Calculated properties

Formula  Space group  Case  Theory  Remark  Result
hafnium titanate (HfTiO4)  P-1  interstitial H atom (H(i))  r2SCAN, against HSE06's band edges  -  depth of the donor charge transition level from the CBM 0.87 eV; depth ΔE of the deepest defect level from the closer of E_c and E_v 0.87 eV; acceptor energy level E_A measured from the top of the valence band 4.30 eV; H⁺ interstitial formation energy at the top of the valence band (chemical potential from H2 gas) -2.24 eV
BaLaCuS3  Pnma  -  HSE06  -  theoretical minimum vertical gap between the valence and conduction bands 1.92 eV; theoretical E_g^SOC 1.92 eV
CaYNiTaO6  Pc  -  r2SCAN+U  -  maximum local magnetic moment 1.71 Bohr magnetons; μ_0M_s 0.00 T; energy gain of the FM state over the most stable alternative spin configuration -6 meV per magnetic atom
Ba5Ge2N6 (001) surface  C2/m  -  r2SCAN+rVV10  perhaps lowered by a distortion  surface energy γ 0.69 J/m^2
monoclinic Cu2SiS3  Cc  -  HSE06  -  volume 17.8 Å3/atom
CsYCdSe3  Cmcm  -  G0W0 with the Wannier-Mott model (from r2SCAN)  -  lowest zero-momentum exciton energy E_X (G0W0/BSE) 3.62 eV
CoAlO3 (011) surface  P2_1/c  on: cation  r2SCAN  -  ΔE_ads(NH3) at a metal/metalloid cation site -1.85 eV
Sc3Mn18Sn19 (001) surface  C2/m  -  PET-MAD, on structures that it relaxed and DFT didn't  on the second side of (001), next to Mn and Sn  MLIP energy of adjacent coadsorbed H2 fragments (MLIP-relaxed structures) -0.94 eV
NaAgP6O16  P1  -  r2SCAN+rVV10  -  volume 12.5 Å3/atom
UPt5  F-43m  interstitial C  r2SCAN  -  C binding energy (one added atom) -1.42 eV; relaxation volume of one C interstitial 8.6 Å^3; change in the cell's net magnetic moment due to a single carbon interstitial -0.14 Bohr magnetons
Ba2EuReO6  Fm-3m  -  r2SCAN  -  volume 15.4 Å3/atom
MnNi12Si12  Pmmm  -  r2SCAN  -  shear modulus 104 GPa; elastic modulus (E) 263 GPa